| Crystal | System | Theory | Remark | ¹⁷O NMR quadrupolar coupling parameter C_Q [MHz] | Quadrupolar asymmetry parameter ηQ |
|---|---|---|---|---|---|
| low-density a-InGaZnO₄ model with ρ = 5.24 g·cm⁻³ | O atom (bonded to 2 Ga and 1 Zn at 1.87 to 1.97 Å), quenched structure 1, no defects | DFT-r2SCAN | such values missed their lab check; a learned potential made the glass | 3.89 | 0.28 |